Computed values

Task: estimate the DFT-PBEsol result for Ir5W3 in Amm2.
Answer: Debye temperature derived from elastic moduli 430.0 K

Task: estimate the DFT-PBEsol result for ordered Hf0.25Zr0.75Ga in Cm.
Answer: Debye temperature derived from elastic moduli 379.1 K